Calculated properties

According to r2SCAN, Hf₃Fe₈Al [R3m] has a mean Bader effective charge Q_B of Hf of 1.35 e, a mean Bader effective charge Q_B of Fe of -0.60 e and a mean Bader effective charge Q_B of Al of 0.72 e.
According to r2SCAN, Cu₃S₂ [P4̄2₁m] has a per-atom electron population of the occupied Cu(3d) states of 9.7, a centre of gravity of the occupied Cu 3d states with respect to the Fermi energy of -2.68 eV, a per-atom electron population of the occupied S(3p) states of 4.9 and a centre of gravity of the occupied S 3p states with respect to the Fermi energy of -4.43 eV.
According to r2SCAN+rVV10, Ca2ZnSb2 [Cmc21] has a formation energy of -0.96 eV per atom.
According to r2SCAN, Sc₄PdCu₂Al [R3̄m] has a bulk modulus B of 96 GPa.